First-principles data

We ran HISS+SOC on a (112̄0) slab of MgIr₂Zn₆ (~7 Å thick ({10-10} of the parent hexagonal lattice), outermost Zn replaced by Ag) and found that its electron work function is 3.94 eV.
When the (10-10) surface of ScPdP (P-62m) (22.6 Å film) is calculated with DFT (PBEsol), the electron work function is 3.02 eV.
We ran DFT (PBEsol) on the (001) surface of WRu2 (I41/amd) (17.6 Å film) and found that its electron work function is 5.00 eV.
We ran DFT (r2SCAN) on the (110) surface of V2NbTa2C5 (I4/mmm) (8.7 Å film) and found that its electron work function is 3.75 eV.